| compound | space group | theory | remark | energy of mixing from MgSe and ZnSe in the Fm-3m structure [meV/atom] |
|---|---|---|---|---|
| ordered Mg0.75Zn0.25Se | Pm-3m, #221 | PET-OMat-S (machine-learned potential) | doubtful: the cell and its end members may not have kept one structure | 4.055 |